Simulation summary

With r2SCAN+rVV10, we obtain for the P6$_{3}$/mmc Ti(0001)/P$\bar{3}$m1 Sc$_{2}$C(0001) interface an interfacial work of separation of 3.26 J m-2, a shortest interfacial contact distance of 2.93 angstrom and a contact potential difference of 0.464 eV.
With r²SCAN, we obtain for V$_{3}$MgO$_{4}$ [No. 115] a calculated density of 5.13 g/cm^3, an energy relative to competing phases of 53 meV/atom and a cohesive energy of 5.77 eV atom⁻¹.
Calculations on the (100) facet of ordered In$_{0.5}$Al$_{0.5}$N [No. 33] with r²SCAN yield an E$_{vac}$ − E$_{VBM}$ of 5.38 eV.
With r2SCAN+rVV10, we obtain for the P$\bar{3}$m1 Mg$_{3}$Sb$_{2}$(10$\bar{1}$1)/P6$_{3}$mc CdS(10$\bar{1}$0) interface an interfacial work of separation of 0.675 J m-2, a shortest interfacial contact distance of 2.42 angstrom and an interface dipole Δ of -1.05 eV.